Ag$_3$Sc$_2$Mg$_2$ in R$\bar{3}$m, #166, (0001)-oriented surface, 7.1 Å film / r2SCAN+SOC / N(E) within ~0.2 eV of E$_F$: 0.697 states/eV per atom
palladium monoselenide, slab model of the (11$\bar{2}$0) surface, about 11 Å thick, with Te for the outermost Se / mBEEF / N(E) within ~0.2 eV of E$_F$: 0.417 states/eV per atom
Ni$_2$SrGe$_2$ in I4/mmm, #139 / HSE06 hybrid DFT / N(E) within ~0.2 eV of E$_F$: 0.451 states/eV per atom
PtBaSi$_3$ in I4mm, #107, (100)-oriented surface, 6.6 Å film / GAM / N(E) within ~0.2 eV of E$_F$: 0.513 states/eV per atom
Y2Pd2In in P4/mbm, (100) surface, 3.8 Å film / HSE06 hybrid DFT / N(E) within ~0.2 eV of E$_F$: 0.634 states/eV per atom
InPt$_3$Rh in Cmcm, #63, (001)-oriented surface, 7.9 Å film / rev-vdW-DF2 / N(E) within ~0.2 eV of E$_F$: 1.107 states/eV per atom
La$_6$CO$_5$ in C2/m, #12, (010)-oriented surface, 10.9 Å film / HSE06 hybrid DFT / N(E) within ~0.2 eV of E$_F$: 0.494 states/eV per atom
Bi$_4$CuAu$_5$, slab model of the (110) surface, about 12 Å thick, with Sb for the outermost Bi / HSE06 hybrid DFT / N(E) within ~0.2 eV of E$_F$: 0.421 states/eV per atom
Bi$_2$In$_3$Ba in C2/m, #12, (110)-oriented surface, 10.6 Å film / HSE06 hybrid DFT / N(E) within ~0.2 eV of E$_F$: 0.294 states/eV per atom
Pd$_3$Rh$_2$, slab model of the (0001) surface, about 11 Å thick ({111} on the underlying cubic axes) / PBEsol+SOC / N(E) within ~0.2 eV of E$_F$: 2.250 states/eV per atom
Ca2Ni3CuSi2 in P3m1, (11-20) surface, 4.0 Å film / HSE12s / N(E) within ~0.2 eV of E$_F$: 0.468 states/eV per atom
Hf2Au8Zn in Immm, (010) surface, 9.8 Å film / r2SCAN meta-GGA / N(E) within ~0.2 eV of E$_F$: 0.396 states/eV per atom
Co4Ni in I4/m, (110) surface, 7.7 Å film / r2SCAN meta-GGA / N(E) within ~0.2 eV of E$_F$: 0.740 states/eV per atom / spin polarisation of the electronic states near the Fermi level: -65.23 % / largest on-site spin moment: 2.121 Bohr magnetons
IrMnCaGe$_2$ in I$\bar{4}$m2, #119, (100)-oriented surface, 6.0 Å film / DFT-LDA / N(E) within ~0.2 eV of E$_F$: 0.541 states/eV per atom / spin polarisation of the electronic states near the Fermi level: -4.82 % / largest on-site spin moment: 3.460 Bohr magnetons
CuP4 in P21/c / HISS / N(E) within ~0.2 eV of E$_F$: 0.224 states/eV per atom
CaMg6Y2 in P6/mmm, (11-20) surface, 13.5 Å film / HSE06 hybrid DFT / N(E) within ~0.2 eV of E$_F$: 0.851 states/eV per atom